Calculated properties

| Crystal | Symmetry | System | Theory | Remark | Result |
|---|---|---|---|---|---|
| Sc3As2Te | I4/mmm, No. 139 | neutral Sc self-interstitial (Sc_i), 30 atoms per supercell | r2SCAN meta-GGA | - | density of states N(E) averaged over approximately E_F ± 0.4 eV 0.526 states/eV per atom |
| Cd2Zn3SSe4 | C2 | - | PET-OMAD-S (machine-learned potential) | - | V/N 23.8 Å³/atom |
| V4ZnAlC2 | P-6m2, No. 187 | (11-20) face, t_film = 5.8 Å | HSE06 hybrid DFT | - | vacuum work function 3.58 eV |
| Zr3CoGe2 | Pnma, No. 62 | (001) face, t_film = 10.4 Å | HSE06 hybrid DFT | doubtful: it includes the strain energy of another functional's geometry | E_surf 1.88 J m⁻² |
| TaNbRu4Rh2 | P4/mmm | - | DFT (PBEsol) | - | density of states N(E) averaged over approximately E_F ± 0.4 eV 0.934 states/eV per atom |
| La4CoBi2 | I4/mmm, No. 139 | (100) face, t_film = 12.4 Å | r2SCAN meta-GGA | - | E_surf 0.73 J m⁻² |
| PbCd5S2Se4 | Cm, No. 8 | neutral H interstitial (H_i), pure-element reservoirs, 36-atom supercell | r2SCAN meta-GGA | - | ΔE_f 1.38 eV |
| ordered CaMg1.5Zn0.5 | P6_3/mmc, No. 194 | - | DFT-LDA | doubtful: it includes the strain energy of another functional's geometry | formation energy from the elements -0.16 eV/atom |
| Mg9AgIn2 | P4/mmm | Sn substituting for In, 1 in 8 | PET-OMAD-S (machine-learned potential) | - | ΔE_sub -0.19 eV |
| Fr2NbSeBr5 | I4mm, No. 107 | (100) face, t_film = 3.8 Å | HSE06 hybrid DFT | - | computed band-gap energy 2.62 eV |
| CoRuP2 | P2_1/m, No. 11 | (001) face, t_film = 11.5 Å | r2SCAN meta-GGA | - | average nearest-neighbor distance 2.227 Å; z_max − z_min of the slab's atomic positions 10.63 Å; shortest interatomic distance 2.139 Å |
| Co3Pd2Ni3 | R3m | (11-20) surface, 6.4 Å film | N12 | doubtful: it includes the strain energy of another functional's geometry | E_surf 2.06 J m⁻² |
| AuAgSb | F-43m | - | MGGAC | - | computed band-gap energy 0.00 eV |
| YPt2Al | R-3m | (11-20) surface, 4.3 Å film | MS-PBEl | doubtful | density of states N(E) averaged over approximately E_F ± 0.2 eV 0.310 states/eV per atom |
| TaPt3S4Se4 | P3m1, No. 156 | I on the S site (I_S) (site 4 of 4), substitution level 1/12 | optB88-vdW | doubtful: it includes the strain energy of another functional's geometry | ΔE_sub 0.57 eV |
| InBSb2 | P3m1, No. 156 | - | r2SCAN+rVV10 | - | density of states N(E) averaged over approximately E_F ± 0.4 eV 0.223 states/eV per atom |